Compound & Symmetry & Case & Method & Remark & Calculated bandgap between the highest occupied and lowest unoccupied states when strained 10.6% in tension (zero if the guest species contributes free carriers) [eV] & Calculated bandgap between the highest occupied and lowest unoccupied states when strained 11.2% in tension (zero if the guest species contributes free carriers) [eV] & Calculated bandgap between the highest occupied and lowest unoccupied states when strained 12.5% in tension (zero if the guest species contributes free carriers) [eV] & Calculated bandgap between the highest occupied and lowest unoccupied states when strained 15% in tension (zero if the guest species contributes free carriers) [eV] & Calculated bandgap between the highest occupied and lowest unoccupied states when strained 17.5% in tension (zero if the guest species contributes free carriers) [eV] & Calculated bandgap between the highest occupied and lowest unoccupied states when strained 18.8% in tension (zero if the guest species contributes free carriers) [eV] \\
\hline
Si & Fd-3m & ordered alloy with C on 1 of 16 Si sites, neutral Si15C cell of symmetry F-43m, in tension along [111], other stresses relaxed & r²SCAN & the structure may change to another form before the highest stress; on a k-mesh that may miss the band edges & 0.00 & 0.00 & 0.00 & 0.00 & 0.00 & 0.00 \\